{"compound": "Sr2Ir3As4 (strontium iridium arsenide)", "space_group": "No. 69", "method": "DFT-r2SCAN", "field gradient Vzz (Sr) [×10²¹ V/m²]": 3.66, "field gradient's asymmetry (Sr)": 0.08, "quadrupole coupling size (Sr) [MHz]": 27.0, "highest NQR line (Sr) [MHz]": 4.50, "field gradient Vzz (As) [×10²¹ V/m²]": -13.9, "field gradient's asymmetry (As)": 0.09}
{"compound": "CuFeBr4 (copper iron bromide)", "space_group": "No. 82", "method": "r2SCAN+U+rVV10", "field gradient Vzz (Br) [×10²¹ V/m²]": -19.9, "field gradient's asymmetry (Br)": 0.95, "quadrupole coupling size (Br) [MHz]": 148, "highest NQR line (Br) [MHz]": 84.5}
{"compound": "ordered Zr0.2Ti0.8", "space_group": "No. 87", "method": "DFT-r2SCAN", "field gradient Vzz (Zr) [×10²¹ V/m²]": -0.62, "field gradient's asymmetry (Zr)": 0.00, "quadrupole coupling size (Zr) [MHz]": 2.62, "highest NQR line (Zr) [MHz]": 0.786, "field gradient Vzz (Ti) [×10²¹ V/m²]": 1.11, "field gradient's asymmetry (Ti)": 0.77}
{"compound": "Li2V18O39 (lithium vanadium oxide)", "space_group": "No. 12", "method": "r2SCAN+U", "field gradient Vzz (Li) [×10²¹ V/m²]": 0.09, "field gradient's asymmetry (Li)": 0.99, "quadrupole coupling size (Li) [MHz]": 0.090, "highest NQR line (Li) [MHz]": 0.052}
{"compound": "intermetallic ScMgNi2", "space_group": "No. 123", "method": "DFT-r2SCAN", "field gradient Vzz (Sc) [×10²¹ V/m²]": 0.35, "field gradient's asymmetry (Sc)": 0.00, "quadrupole coupling size (Sc) [MHz]": 1.84, "highest NQR line (Sc) [MHz]": 0.395, "field gradient Vzz (Mg) [×10²¹ V/m²]": 0.00, "field gradient Vzz (Ni) [×10²¹ V/m²]": -0.78}
{"compound": "SnMn4H2Si4B2O18", "space_group": "No. 2", "method": "r2SCAN+U", "field gradient Vzz (Sn) [×10²¹ V/m²]": -3.93, "field gradient's asymmetry (Sn)": 0.90, "field gradient Vzz (H) [×10²¹ V/m²]": 3.57, "field gradient's asymmetry (H)": 0.05, "quadrupole coupling size (H) [MHz]": 0.246, "highest NQR line (H) [MHz]": 0.188}
{"compound": "intermetallic NbRh5Pt6", "space_group": "No. 71", "method": "DFT-r2SCAN", "field gradient Vzz (Nb) [×10²¹ V/m²]": -0.71, "field gradient's asymmetry (Nb)": 0.89, "quadrupole coupling size (Nb) [MHz]": 5.47, "highest NQR line (Nb) [MHz]": 0.849}
{"compound": "C13H9AuCl3N", "space_group": "No. 2", "method": "r2SCAN+rVV10", "field gradient Vzz (N) [×10²¹ V/m²]": 2.37, "field gradient's asymmetry (N)": 0.97, "quadrupole coupling size (N) [MHz]": 1.17, "highest NQR line (N) [MHz]": 1.16}